Computed values

Q: What does r2SCAN + spin-orbit coupling give for FeIrRhV (I$\bar{4}$m2, tetragonal)?
A: The Fe orbital moment for magnetization along the c axis is 0.064 μ_B, the V orbital moment for magnetization along [110] is -0.005 μ_B and the Fe orbital moment for magnetization along [110] is 0.060 μ_B.

Q: What does r2SCAN + spin-orbit coupling give for CaCo$_2$P$_2$ (I4/mmm, tetragonal)?
A: The Co orbital moment for magnetization along the c axis is 0.023 μ_B and the m$_{orb}$(Co) for M ∥ a is 0.012 μ_B.

Q: What does r2SCAN + spin-orbit coupling give for Au$_4$FePd$_5$ (P4/mmm, tetragonal)?
A: The Fe orbital moment for magnetization along the c axis is 0.059 μ_B and the m$_{orb}$(Fe) for M ∥ a is 0.052 μ_B.

Q: What does r2SCAN + spin-orbit coupling give for Co$_4$Sn$_4$Sr$_3$ (I$\bar{4}$3m, cubic)?
A: The Sn orbital moment for magnetization along [111] is -0.002 μ_B and the Sn orbital moment for magnetization along [1 $\bar{1}$ 0] is 0.002 μ_B.

Task: estimate the r2SCAN + spin-orbit coupling result for CoRu$_3$ (Pmmn, orthorhombic).
Answer: orbital moment μ$_L$ of Co for spins parallel to [1 0.31 0] 0.070 μ_B and Co orbital moment for magnetization along [1 $\bar{2}$ 0] 0.065 μ_B

Task: estimate the r2SCAN + spin-orbit coupling result for CrPtZr$_2$ (P4/mmm, tetragonal).
Answer: m$_{orb}$(Zr) for M ∥ a -0.008 μ_B, m$_{orb}$(Cr) for M ∥ a -0.005 μ_B and m$_{orb}$(Pt) for M ∥ a 0.000 μ_B

Q: What does r2SCAN + spin-orbit coupling give for HfCo4Zn8 (I4/mmm)?
A: The Hf orbital moment for magnetization along the c axis is -0.016 μ_B and the m$_{orb}$(Hf) for M ∥ a is -0.020 μ_B.

Task: estimate the r2SCAN + spin-orbit coupling result for Co$_2$Ni$_{15}$Sc$_2$ (R$\bar{3}$m, rhombohedral).
Answer: Sc orbital moment for magnetization along the c axis -0.007 μ_B and m$_{orb}$(Sc) for M ∥ a -0.007 μ_B

Task: estimate the r2SCAN + spin-orbit coupling result for FeHf$_2$Zr$_6$ (P$\bar{6}$2m, hexagonal).
Answer: Fe orbital moment for magnetization along the c axis 0.019 μ_B and m$_{orb}$(Fe) for M ∥ a 0.019 μ_B

Task: estimate the r2SCAN + spin-orbit coupling result for FeNb$_2$Pt (P4/mmm, tetragonal).
Answer: Nb orbital moment for magnetization along the c axis -0.010 μ_B, Fe orbital moment for magnetization along the c axis 0.051 μ_B and m$_{orb}$(Pt) for M ∥ a 0.023 μ_B

Q: What does r2SCAN + spin-orbit coupling give for FeIrRh$_4$ (Pmmm, orthorhombic)?
A: The μ$_{orb}$ of Fe (spins ∥ b) is 0.059 μ_B.

Q: What does r2SCAN + spin-orbit coupling give for Mn$_3$SiTa$_2$ (P6$_3$/mmc, hexagonal)?
A: The Ta orbital moment for magnetization along the c axis is -0.007 μ_B, the Mn orbital moment for magnetization along the c axis is 0.006 μ_B and the m$_{orb}$(Mn) for M ∥ a is 0.013 μ_B.

Task: estimate the r2SCAN + spin-orbit coupling result for CrGaO$_6$Ru (P4$_2$nm, tetragonal).
Answer: Ru orbital moment for magnetization along the c axis -0.004 μ_B, m$_{orb}$(Cr) for M ∥ a -0.026 μ_B and m$_{orb}$(Ru) for M ∥ a -0.013 μ_B

Q: What does r2SCAN + spin-orbit coupling give for Co$_{14}$FeZn (Amm2, orthorhombic)?
A: The μ$_{orb}$ of Fe (spins ∥ b) is 0.063 μ_B and the Fe orbital moment for magnetization along the c axis is 0.057 μ_B.

Task: estimate the r2SCAN + spin-orbit coupling result for Fe3Ni3Rh2 (Pmmm).
Answer: m$_{orb}$(Rh) for M ∥ a 0.050 μ_B

Q: What does r2SCAN + spin-orbit coupling give for CoTa (Pnma, orthorhombic)?
A: The μ$_{orb}$ of Ta (spins ∥ b) is 0.005 μ_B.

Q: What does r2SCAN + spin-orbit coupling give for CrFeLaP$_2$ (I$\bar{4}$m2, tetragonal)?
A: The Cr orbital moment for magnetization along the c axis is 0.000 μ_B, the Fe orbital moment for magnetization along the c axis is 0.050 μ_B, the m$_{orb}$(Cr) for M ∥ a is 0.006 μ_B and the m$_{orb}$(Fe) for M ∥ a is 0.051 μ_B.

Task: estimate the r2SCAN + spin-orbit coupling result for Co$_3$FeZr$_2$ (R$\bar{3}$m, rhombohedral).
Answer: Zr orbital moment for magnetization along the c axis -0.024 μ_B, Fe orbital moment for magnetization along the c axis 0.056 μ_B and m$_{orb}$(Zr) for M ∥ a -0.024 μ_B

Task: estimate the r2SCAN + spin-orbit coupling result for Fr3MnBr5 (I4/mcm).
Answer: Mn orbital moment for magnetization along the c axis 0.013 μ_B and m$_{orb}$(Mn) for M ∥ a 0.014 μ_B

Q: What does r2SCAN + spin-orbit coupling give for CrFeRh (I4mm, tetragonal)?
A: The Cr orbital moment for magnetization along the c axis is -0.015 μ_B, the Fe orbital moment for magnetization along the c axis is 0.052 μ_B, the Rh orbital moment for magnetization along the c axis is 0.044 μ_B, the μ$_{orb}$ of Cr (spins ∥ b) is -0.003 μ_B, the μ$_{orb}$ of Fe (spins ∥ b) is 0.044 μ_B and the μ$_{orb}$ of Rh (spins ∥ b) is 0.044 μ_B.

Task: estimate the r2SCAN + spin-orbit coupling result for Mo3MnB3 (Cmcm).
Answer: m$_{orb}$(Mn) for M ∥ a 0.039 μ_B and μ$_{orb}$ of Mn (spins ∥ b) 0.029 μ_B

Q: What does r2SCAN + spin-orbit coupling give for FMnO (Imma, orthorhombic)?
A: The orbital moment μ$_L$ of O for spins parallel to [0 1 −0.02] is 0.001 μ_B, the m$_{orb}$(Mn) for M ∥ a is -0.003 μ_B and the m$_{orb}$(O) for M ∥ a is -0.003 μ_B.

Q: What does r2SCAN + spin-orbit coupling give for CuFeNi$_2$ (R$\bar{3}$m, rhombohedral)?
A: The Fe orbital moment for magnetization along the c axis is 0.057 μ_B and the m$_{orb}$(Fe) for M ∥ a is 0.049 μ_B.

Q: What does r2SCAN + spin-orbit coupling give for MoNbO$_6$Ra$_2$ (Fm$\bar{3}$m, cubic)?
A: The Nb orbital moment for magnetization along the c axis is -0.009 μ_B, the Mo orbital moment for magnetization along the c axis is -0.059 μ_B, the O orbital moment for magnetization along the c axis is 0.002 μ_B, the m$_{orb}$(Nb) for M ∥ a is 0.001 μ_B, the m$_{orb}$(Mo) for M ∥ a is -0.055 μ_B and the m$_{orb}$(O) for M ∥ a is 0.001 μ_B.